Calculated properties

[PBEsol (partly with r2SCAN force constants) + T-matrix and Boltzmann transport] 4H-SiC (space group P63mc), interstitial H, 4H polytype, charge -1, no free-carrier scattering, 1e20 defects/cm³, averaged over directions (remark: the same calculation in r2SCAN missed its lab check on dopants that give free carriers; the defect's scattering is probably a little low): lattice thermal conductivity at 200 K = 498 W/(m K), lattice thermal conductivity at 400 K = 190 W/(m K), lattice thermal conductivity at 600 K = 121 W/(m K)
[PW6B95-D3(BJ)//ωB97X-D3(BJ)] the reactant complex of the gas-phase abstraction Cu(iPr-amd) + H → Cu(CH3CH(CH2)NC(CH3)NCH(CH3)CH3) + H2, doublet; iPr-amd: N,N'-diisopropylacetamidinate (remark: not checked against measurements): enthalpy at 298 K relative to the separated reactants = -186.7 kJ/mol
[r2SCAN-D4//ωB97X-D3(BJ)] RhCl(CO)₂···SiH₂ClCH₂CHCH₂ product complex formed by gas-phase ligand exchange between Rh(CH₂CHCH₂)(CO)₂ and SiH₂Cl₂, spin singlet (remark: not checked against measurements): enthalpy at 298 K relative to the separated reactants = -2.3 kJ/mol
[rev-vdW-DF2] reaction Rh(CH3C(O)CHC(CH2)O)(acac)* → Rh(acac)* + CH3C(O)CHC(CH2)O* on Rh(111) precovered with 2.5 I per nm², 1.57 nm² cell, acac: acetylacetonate (remark: this method missed its lab check on clean surfaces' barriers; DFT didn't follow the whole path): activation barrier from the adsorbed reactant = 1.38 eV, reverse activation barrier from the separately adsorbed products = 0.90 eV
[r²SCAN] a-Ga₂O₃ containing one V_O, sample mean, EF at the conduction-band edge, referenced to ½O₂ (remark: a learned potential made the glass; not checked against measurements): formation energy at the most stable site (charge +2) = 3.19 eV, formation energy at the most stable site (charge 0) = 3.01 eV
[HSE06 + Boltzmann transport with a constant mean free path] ZrAl3-type Pd3In (space group I4/mmm), r2SCAN structure (remark: the same calculation in r2SCAN missed its lab check): apparent carrier density from the size of the mean Hall coefficient at 295 K = 0.604 ×10²² cm⁻³, Hall mobility at 295 K per nm of mean free path = 3.45 cm²/(V s)
[r2SCAN+rVV10] C2H4 adsorbed on hydroxylated monoclinic HfO2(-111), with 2.3 terminal OH and 2.3 bridging OH per nm², coverage 0.76 per nm², intact: shortest bond from adsorbate C to surface Hf = 3.04 Å, largest change in C-C bond length on adsorption = 0.007 Å, largest change in C-H bond length on adsorption = -0.002 Å
[r²SCAN] the Al adatom on Al/Ta-terminated D022 Al3Ta(112), ideal cut (remark: not checked against measurements; uses lower magnetic states in which it wasn't relaxed): Vineyard attempt frequency (along [11-1]) = 2.1 THz, magnitude of the saddle's imaginary frequency (along [11-1]) = 2.5 THz
[ωB97M-V/C-PCM//B3LYP-D4] hydrolysis of the Si–Ge bond in the SiGe cluster model SiH₂(OH)-Ge(SiH₃)₃ by H2O in aqueous solution, +3 explicit H2O, pure H2O, direct, no adduct, not the lowest path found (remark: this method missed its lab check; ωB97M-V's barriers for Ge and SiGe are far above those from measured etch rates): Gibbs energy barrier at 25 °C (largest rise from the reactants or any minimum reached first) = 68.7 kJ/mol
[HSE06-D3(BJ)//r2SCAN+rVV10] clean Ge(001) 2×1, reaction Si (adatom) + Ge (top layer) → Si (top layer) + Ge (adatom) (an adatom's exchange into the top layer), lateral cell area of 2.56 nm² (remark: not checked against measurements): activation barrier = 0.61 eV, reverse barrier = 0.75 eV
[harmonic transition-state theory on r2SCAN+rVV10//rev-vdW-DF2] reaction CoCp2* + O* → Co(cyclo[CCHCHCHCH])(Cp)* + OH* on Co(0001) (remark: the same calculation in rev-vdW-DF2 missed its lab check on barriers; its magnetic state may differ from rev-vdW-DF2's): log10 of the backward rate constant in s⁻¹ (300 °C, per site at unit coverages) = -6.0
[LAK ΔSCF on r2SCAN geometries] low-density amorphous InGaZnO₄ (5.53 g/cm³), O atom (neighbours Ga at 1.84 Å (which has 4 O), Ga at 1.87 Å (4 O), Zn at 2.00 Å (4 O); 2.7 Å from the defect) at an O vacancy holding one H (charge -1; as H on metal; the missing O was bonded to 1 In, 1 Ga and 1 Zn; nearest metals Zn at 1.8 Å, In at 2.4 Å, Ga at 2.8 Å, In at 2.9 Å and Zn at 3.0 Å) (remark: not checked against measurements; a learned potential made the glass; metals trap two of the electrons, and in HSE06 such forms are almost never as stable as charge +1; includes a lasting rearrangement of the glass; without the cell's charged background, about 0.2 eV higher per unit of positive charge): core-level O 1s binding-energy shift (relative to its element's mean in the defect-free film) = 0.92 eV
[CCSD(T)//PBE0-D3(BJ)] gas-phase reaction Ta(NEt)(OiPr)3 → Ta(NEt)(OH)(OiPr)2 + propene (remark: not checked against measurements): activation enthalpy at 298 K (one step) = 259.6 kJ/mol
[transition-state theory on r2SCAN+rVV10] bare W(110) slab, (cyclopentadienyl)tris(dimethylamido)hafnium adsorbed on a full inhibitor layer of benzotriazole (bound by benzotriazole → C6H5N3*; 2.0 per nm²), less one molecule per cell,, slab cell with a surface area of 1.48 nm² (remark: not checked against measurements; with estimated vibrations): Arrhenius activation energy of molecular desorption (250 °C) = 2.50 eV, log10 of the prefactor of molecular desorption in s⁻¹ (250 °C) = 24.0, log10 of the rate constant of molecular desorption in s⁻¹ (150 °C) = -5.8, log10 of the rate constant of molecular desorption in s⁻¹ (250 °C) = 0.0, log10 of the rate constant of molecular desorption in s⁻¹ (350 °C) = 3.8
[r2SCAN+rVV10] Ir(acac)3 adsorbed on α-Al₂O₃(0001), hydroxylated to 15.3 bridging OH per nm², 0.73 intact molecules per nm²: shortest nonbonded distance from adsorbate H to surface O = 2.21 Å
[DFT-LDA] rutile TiO₂ supercell (8 formula units) containing 1 oxygen vacancy and 2 Y substituting for Ti, (110) film with in-plane lattice fixed to MoO₂, most favorable arrangement found, C2 symmetry, a ≤ b in the ideal rutile frame, one domain, fixed-cell response at 0 K (remark: the same calculation in r2SCAN+rVV10 missed its lab check; the rutile cell is partly reconstructed; functionals give different space groups; for one orientation of the dopants; undoped rutile TiO2 comes out much too soft): lowest principal static permittivity = 10.1, middle principal static permittivity = 24.3, highest principal static permittivity = 73.4
[B3LYP-D4/C-PCM with 12 explicit outer waters] aqueous [Sr(C₂H₃O₂)(H₂O)₈]⁺ ion, capped square antiprismatic, singlet, ligand bound by 1 carboxyl O; ligand, in any protonation state: acetate: mean bond length from Sr to the ligand's carboxyl O = 2.707 Å, mean bond length from Sr to water = 2.710 Å, number of hydrogen bonds donated to the outer waters = 13, number of hydrogen bonds accepted from the outer waters = 5
[r2SCAN + Boltzmann transport with a constant mean free path] CsCl-type CdCa, structure optimized with r2SCAN (remark: this method missed its lab check; the bands' parts of the mean Hall coefficient nearly cancel, so unequal scattering could change even its sign): apparent carrier density from the size of the mean Hall coefficient at 295 K = 13.3 ×10²² cm⁻³, Hall mobility at 295 K per nm of mean free path = 0.444 cm²/(V s)
[ωB97M-V//ωB97X-D3(BJ) (ωB97X-V for some structures)] reactant complex for gas-phase oxidative addition of SiH₂Cl₂ to Ni(PF₃)₃ to give NiH(SiHCl₂)(PF₃)₃, spin singlet (remark: not checked against measurements): enthalpy at 298 K relative to the separated reactants = -45.3 kJ/mol
[GGA-PBEsol] polar orthorhombic (space group No. 29) ZrO₂ with Si on 6.25% of cation sites and uncompensated V_O on 3.12% of the O sublattice, σ = 0, single SQS configuration, Zr₃₀Si₂O₆₂ (remark: not checked against measurements): mean static permittivity (at fixed strain) = 26.7, mean optical permittivity = 5.87, static permittivity along the long axis a (at fixed strain) = 21.4, static permittivity along b (at fixed strain) = 28.6, static permittivity along the polar axis c (at fixed strain) = 30.0
[DFT-LDA] wurtzite GaN with Ti on 12.5% of the cation sites and compensating vacancies on 4.17% of the cation sites, stress-free, one quasi-random Ga40Ti6N48 cell (remark: not checked against measurements): electromechanical coupling kt² = 3.0 %
[PBEsol at r2SCAN's lattice] bixbyite In₂O₃, Nᵢ, charge +2, C1 symmetry, local vibrational mode: the 2nd highest of 3, an asymmetric O-N-O stretch (remark: its lab check passed, but had no case like this): harmonic wavenumber = 1007 cm-1
[RPBE//r2SCAN+rVV10] bare TiO₂-terminated tetragonal SrTiO₃(001), etch step CF4(g) → CF2 (on 1 O) + 2 F (each on 1 Ti) (CF4 breaking its C-F bond), A = 1.21 nm² per surface cell (remark: not checked against measurements): adsorption energy before reaction (negative if bound) = 0.19 eV, reaction energy (from the separated reactants to the product) = -1.26 eV
[HSE06 ΔSCF on r2SCAN+rVV10 geometries] hydroxyl-covered anatase TiO₂(001) with a terminal OH density of 4.7 × 10¹⁴ cm⁻², O atom (in ClMoO2; bonded to Mo, and to Ti of the surface) of the adsorbed product of the step O-H* + MoO2Cl2 → O-MoO2Cl* + HCl, areal coverage of 0.78 per square nanometer (remark: not checked against measurements; the real surface's full reconstruction is left out; the product may have lower forms): core-level O 1s binding-energy shift (relative to O bonded to Mo in gaseous MoO2Cl2) = -2.17 eV
[DFT-LDA] Mg-doped polar orthorhombic Hf₀.₅Zr₀.₅O₂ (Pca2₁) with Mg on 3.12% of cation sites and charge-compensating vacancies on 1.56% of O sites, (111)-oriented film at +3% biaxial strain, single Zr₁₆Hf₁₅MgO₆₃ special quasirandom structure (remark: not checked against measurements): mean static permittivity (at fixed strain) = 27.9, static permittivity normal to the film (at fixed strain) = 26.9, mean optical permittivity = 5.24, static permittivity along the long axis a (at fixed strain) = 22.0, static permittivity along b (at fixed strain) = 30.8, static permittivity along the polar axis c (at fixed strain) = 30.8
[RPBE//rev-vdW-DF2] Al(CH2CHCH2)(C2H5) adsorbed on Al/Rh-terminated RhAl(110) (remark: the same calculation in rev-vdW-DF2 missed its lab check; a bond is so stretched that an adsorbate may be little more than its pieces): formation energy (against Al(s), CH4(g) and H2(g)) = 4.03 eV
[ωB97X-D3(BJ)] gas-phase formation of SiH₃SiCl₃ and HCl from SiCl₄ and SiH₄ by silylation: reaction entropy at 298 K and 1 bar = 23.3 J/(mol K), zero-point contribution to the reaction enthalpy = -2.7 kJ/mol
[r2SCAN + Landauer transport] Mo (bcc)/Ir (fcc) heterojunction with (110)/(111) interface planes, lowest-energy of 3 small configurations, bottom to top, 14:15 surface-cell matching, strain up to 1.1%, close-packed rows rotated 11° between crystals, ~50% of atoms randomly swapped between the two interface planes (remark: this method missed its lab check on sharp joins of pure metals; the mixing is imposed, and needn't be stable): specific resistance = 1.17 fΩ m², mean electron reflection probability (incident from the lower Mo) = 54.0 %, mean electron reflection probability (incident from the upper Ir) = 71.6 %, Landauer conductance per area = 0.5365 ×10¹⁵ S/m²
[HSE] alpha-GaN, Ga(N), charge +3, spin 1/2, about Cs symmetry, nucleus: Ga with 2 N at 2.13 Å and 3 Ga at 2.38 to 2.39 Å, part of the defect and with the most spin (remark: this charge is never the stable one; the sign means little, as η is near 1): quadrupole coupling eQVzz/h of ⁶⁹Ga = 33.0 MHz, field-gradient asymmetry η = 0.93
[rev-vdW-DF2//r2SCAN+rVV10] clean (100)-oriented TiN surface, reaction [C5H9O2]* + MoO2Cl2 → Cl* + [C5H9O2]MoO2Cl* at a full inhibitor layer of pivalic acid (bound by tBuCOOH → C5H9O2* + ½ H2; 3.9 per nm²), less one molecule per cell,, slab cell with a surface area of 1.78 nm² (remark: not checked against measurements; a higher saddle may lie on the way; an unconfirmed saddle; other bonds change too): transition-state energy (relative to the separated reactants) = 1.64 eV
[RPBE] (012)-twin boundary in MnP-prototype NiSi (remark: not checked against measurements; the cut leaves faces that lie above the crystal's plain ones): work of separation = 2.35 J/m²
[GGA-PBEsol] hexagonal La₂O₃ (space group P3̄m1, No. 164), migration of the cobalt interstitial, path: the lowest for long-range travel within one plane, charge 0 (remark: a rival form or path lies close; not checked against measurements): migration volume (positive if pressure raises the barrier) = -3.2 Å³